{"formula": "Ba3SiS4O", "sg": "#160", "xc": "DFT (PBEsol)", "average volume per atom [Å³ per atom]": 27.3}